[LAK on r2SCAN geometries] amorphous Ga-Zn-O with Ga:Zn = 5:1, Ga atom (neighbours O at 1.83, 1.88, 1.89 and 1.91 Å; nearest metal Ga at 3.00 Å; 2.52 Å from the defect) at an O vacancy (charge +2; the missing O was bonded to 3 Ga; nearest metals Ga at 2.2 Å, Ga at 2.5 Å, Ga at 2.6 Å, Ga at 3.1 Å and Zn at 3.1 Å) (remark: such values missed their lab check; a learned potential made the glass): NQCC C_Q for Ga-71 = 59.1 MHz, EFG asymmetry parameter η = 0.13
[HSE06 on r2SCAN geometries] amorphous Ga2O3, Ga atom (bonded to 4 O; 3.67 Å from the defect) at an O vacancy (charge +2; the missing O was bonded to 3 Ga; nearest metals Ga at 2.1 Å, Ga at 2.1 Å, Ga at 2.2 Å, Ga at 3.1 Å and Ga at 3.1 Å) (remark: such values missed their lab check; a learned potential made the glass): NQCC C_Q for Ga-71 = -25.7 MHz
[r2SCAN] amorphous 1:3:6 indium-gallium-zinc oxide, Ga atom (bonded to 4 O at 1.83 to 1.87 Å) (the higher in coupling of 2 such), melt-quench model no. 7, without defects (remark: such values missed their lab check; a learned potential made the glass): NQCC C_Q for Ga-71 = 10.7 MHz, EFG asymmetry parameter η = 0.80
[r2SCAN] amorphous In-Ga oxide (In:Ga = 1:5), Ga atom (bonded to 5 O; to 4 O without the defect; 3.56 Å from the defect) at interstitial H (charge -1; as H on metal; nearest metals Ga at 1.5 Å, In at 2.2 Å, Ga at 2.7 Å, Ga at 3.1 Å and Ga at 3.2 Å) (remark: such values missed their lab check; a learned potential made the glass; usually not the lowest form at this charge): NQCC C_Q for Ga-71 = 11.4 MHz, EFG asymmetry parameter η = 0.67
[HSE06 on r2SCAN geometries] amorphous 1:4:1 indium-gallium-zinc oxide, Ga atom (bonded to 5 O at 1.87 to 2.02 Å), melt-quench model no. 6, without defects (remark: such values missed their lab check; a learned potential made the glass): NQCC C_Q for Ga-71 = -14.8 MHz
[HSE06 on r2SCAN geometries] amorphous In-Ga oxide (In:Ga = 1:2), Ga atom (bonded to 4 O at 1.85 to 1.88 Å) (the lower in coupling of 2 such), defect-free, quenched sample 3 (remark: such values missed their lab check; a learned potential made the glass): NQCC C_Q for Ga-71 = -23.3 MHz
[HSE06 on r2SCAN geometries] amorphous In-Ga oxide (In:Ga = 2:1), Ga atom (bonded to 4 O; 3.24 Å from the defect) at interstitial H (charge +1; as a hydroxyl; nearest metals In at 2.3 Å, In at 2.6 Å, In at 2.7 Å, In at 2.7 Å and Ga at 3.0 Å) (remark: such values missed their lab check; a learned potential made the glass; the sign means little, as η is near 1): NQCC C_Q for Ga-71 = 15.5 MHz
[HSE06 on r2SCAN geometries] amorphous In-Ga-Zn oxide (In:Ga:Zn = 1:2:1), Ga atom (bonded to 4 O; to 5 O without the defect; 3.40 Å from the defect) at interstitial H (charge -1; as H on metal; nearest metals In at 1.7 Å, Ga at 1.8 Å, Ga at 2.5 Å, Zn at 3.1 Å and Ga at 3.4 Å) (remark: such values missed their lab check; a learned potential made the glass; usually not the lowest form at this charge; includes a lasting rearrangement of the glass): NQCC C_Q for Ga-71 = 19.0 MHz
[r2SCAN] InGaZnO4 quenched into the amorphous state at 3 K ps⁻¹, Ga atom (bonded to 5 O; 2.60 Å from the defect) at interstitial H (charge +1; as a hydroxyl; nearest metals Ga at 2.3 Å, Ga at 2.6 Å, In at 2.8 Å, Zn at 2.9 Å and In at 3.0 Å) (remark: such values missed their lab check; a learned potential made the glass; includes a lasting rearrangement of the glass; the sign means little, as η is near 1): NQCC C_Q for Ga-71 = 5.8 MHz, EFG asymmetry parameter η = 0.92
[r2SCAN] amorphous 2:3:1 indium-gallium-zinc oxide, Ga atom (bonded to 4 O; 2.79 Å from the defect) at an O vacancy holding one H (charge +1; as H on metal; the missing O was bonded to 1 In and 2 Ga; nearest metals Ga at 1.6 Å, In at 2.5 Å, Ga at 2.8 Å, Ga at 2.8 Å and In at 3.2 Å) (remark: such values missed their lab check; a learned potential made the glass; includes a lasting rearrangement of the glass; the sign means little, as η is near 1): NQCC C_Q for Ga-71 = -9.3 MHz, EFG asymmetry parameter η = 0.98
[HSE06 on r2SCAN geometries] amorphous Ga-Zn-O with Ga:Zn = 2:1, Ga atom (bonded to 4 O at 1.83 to 1.91 Å), melt-quench model no. 4, without defects (remark: such values missed their lab check; a learned potential made the glass): NQCC C_Q for Ga-71 = 18.4 MHz
[LAK on r2SCAN geometries] amorphous 3:2:1 indium-gallium-zinc oxide, Ga atom (bonded to 5 O; 3.84 Å from the defect) at interstitial H (charge -1; as H on metal; nearest metals In at 1.8 Å, Ga at 2.0 Å, Zn at 2.0 Å, Ga at 2.8 Å and Ga at 3.1 Å) (remark: such values missed their lab check; a learned potential made the glass; usually not the lowest form at this charge): NQCC C_Q for Ga-71 = 23.3 MHz
[HSE06 on r2SCAN geometries] amorphous 1:3:2 indium-gallium-zinc oxide, Ga atom (bonded to 4 O; 2.96 Å from the defect) at an O vacancy holding two H (charge 0; as two H on metals; the missing O was bonded to 2 Ga and 2 Zn; nearest metals Zn at 1.9 Å, Ga at 2.0 Å, Ga at 2.1 Å, Zn at 2.4 Å and Zn at 3.4 Å) (remark: such values missed their lab check; a learned potential made the glass): NQCC C_Q for Ga-71 = -19.4 MHz
[HSE06 on r2SCAN geometries] amorphous 3:1:1 indium-gallium-zinc oxide, Ga atom (bonded to 6 O at 1.92 to 2.33 Å), melt-quench model no. 8, without defects (remark: such values missed their lab check; a learned potential made the glass): NQCC C_Q for Ga-71 = 17.1 MHz
[HSE06 on r2SCAN geometries] amorphous Ga-Zn-O with Ga:Zn = 1:1, Ga atom (bonded to 4 O; 3.55 Å from the defect) (the higher in coupling of 2 such) at interstitial H (charge +1; as a hydroxyl; nearest metals Zn at 2.4 Å, Ga at 2.4 Å, Zn at 2.4 Å, Ga at 2.6 Å and Zn at 3.0 Å) (remark: such values missed their lab check; a learned potential made the glass): NQCC C_Q for Ga-71 = 25.4 MHz
[HSE06 on r2SCAN geometries] amorphous In-Ga oxide (In:Ga = 3:1), Ga atom (bonded to 5 O at 1.85 to 2.28 Å), defect-free, quenched sample 6 (remark: such values missed their lab check; a learned potential made the glass; the sign means little, as η is near 1): NQCC C_Q for Ga-71 = 18.3 MHz
[r2SCAN] amorphous In-Ga-O with In:Ga = 1:1, Ga atom (bonded to 4 O; 2.99 Å from the defect) at interstitial H (charge -1; as H on metal; nearest metals Ga at 1.7 Å, In at 1.9 Å, Ga at 2.9 Å, Ga at 3.0 Å and In at 3.5 Å) (remark: such values missed their lab check; a learned potential made the glass; usually not the lowest form at this charge): NQCC C_Q for Ga-71 = 24.2 MHz, EFG asymmetry parameter η = 0.08
[HSE06 on r2SCAN geometries] amorphous Ga-Zn-O with Ga:Zn = 1:5, Ga atom (bonded to 4 O; 3.60 Å from the defect) at an O vacancy holding one H (charge +1; as H on metal; the missing O was bonded to 2 Ga and 1 Zn; nearest metals Ga at 1.7 Å, Zn at 2.0 Å, Ga at 2.9 Å, Zn at 3.1 Å and Ga at 3.4 Å) (remark: such values missed their lab check; a learned potential made the glass): NQCC C_Q for Ga-71 = -11.1 MHz
[r2SCAN] amorphous Ga-Zn-O with Ga:Zn = 1:2, Ga atom (bonded to 4 O; 3.17 Å from the defect) at interstitial H (charge -1; as a hydroxyl; nearest metals Zn at 2.4 Å, Zn at 2.5 Å, Ga at 2.6 Å, Zn at 2.7 Å and Ga at 3.2 Å) (remark: such values missed their lab check; a learned potential made the glass; the structure isn't a minimum in HSE06; metals trap two of the electrons, and in HSE06 such forms are almost never as stable as charge +1; includes a lasting rearrangement of the glass): NQCC C_Q for Ga-71 = 9.2 MHz, EFG asymmetry parameter η = 0.60
[HSE06 on r2SCAN geometries] amorphous In-Ga-Zn oxide (In:Ga:Zn = 2:1:3), Ga atom (bonded to 5 O at 1.87 to 2.09 Å), defect-free, quenched sample 6 (remark: such values missed their lab check; a learned potential made the glass; the sign means little, as η is near 1): NQCC C_Q for Ga-71 = -8.3 MHz